[r2SCAN+rVV10] GaN(101̄0):F,H (one F per top Ga, one H per top N) with 3.0 N nm⁻² each swapped for 3 F, 0.99 nm² cell (remark: a rebuilt layer, which a real surface needn't reach): pre-modification mean Bader charge of surface Ga that becomes bonded to 1 added F = 1.73 e, mean net atomic charge (Bader) after modification, surface Ga with 1 added F neighbours = 1.79 e, mean interatomic distance, prior to modification, along the Ga–N back bonds that stay intact, for surface Ga binding 1 added F = 1.941 angstrom, average length of the unbroken Ga–N back bonds after surface modification, for surface Ga atoms with 1 added F attached = 1.939 angstrom
[r2SCAN+rVV10] Si(111), with one OH on each top Si atom, after replacing 7.8 OH per nm² by F, 1.15 nm² cell: pre-modification mean Bader charge of surface Si that becomes bonded to 1 added F = 0.88 e, mean net atomic charge (Bader) after modification, surface Si with 1 added F neighbours = 0.88 e, average initial length of the Si–Si back bonds left unbroken by the modification, for surface Si atoms that bond to 1 added F = 2.351 angstrom, mean bond distance from surface Si carrying 1 added F to its back-bonded Si neighbors, intact bonds, after modification = 2.344 angstrom